DFT results

compound; symmetry; case; method; result
Mg4Zr; I4/mmm; -; r2SCAN; "G 33 GPa; Young modulus 81 GPa"
BaAg3Te3; No. 176; -; r2SCAN; magnetic moment 0.00 μ_B/atom
Cd5ZnO6; No. 12; nitrogen interstitial; r2SCAN; "lattice volume expansion due to a single nitrogen interstitial 14.2 Å³; change in the cell's net magnetic moment due to a single nitrogen interstitial 1.08 μB"
Ba2Bi3; No. 71; -; r2SCAN; bulk elastic modulus 35 GPa
Ba3Rh4Ge16; No. 139; -; r2SCAN+rVV10; "crystal density 6.98 g/cm3; energy relative to the most stable decomposition products 24 meV/atom; cohesive energy per atom 4.56 eV/atom; total DOS at the Fermi energy 0.46 per eV per atom"
Ag5Se3; P-1; (101) surface; r2SCAN; surface energy 0.28 J/m2
Ag2MgSiSeS3; No. 8; -; r2SCAN; magnetic moment 0.00 μ_B/atom
jacobsite (MnFe2O4); -; -; r2SCAN+U; formation energy of a surface O vacancy 2.94 eV
ZnZrNb2O8; P2; (120) surface; r2SCAN; surface energy 1.11 J/m2
β-NaVO3; No. 62; -; r2SCAN; magnetic moment 0.00 μ_B/atom
Sr2VCl6; P21/c; (10-4) surface; r2SCAN; surface energy 0.34 J/m2
La2ZnO4; No. 62; -; r2SCANh; computed electronic band gap 4.09 eV